First-principles data

Calculations on the band of the O-H stretch of OH bonded to Hf and Si (one mode per cell) at the reacting site before the step Hf-O-H* + TiCl4 → Hf-O-TiCl3* + HCl (earlier: HfCl4 binds at O-H and loses Cl as HCl, then H2O replaces the grafted group's Cl with OH, releasing HCl (three times)) on hydroxylated (101) face of α-cristobalite SiO2 with 4.9 OH nm⁻² present as single silanols (1.6 nm² cell) with rev-vdW-DF2 (remark: such values missed their lab check in r2SCAN+rVV10) yield a harmonic wavenumber of 3574 cm-1.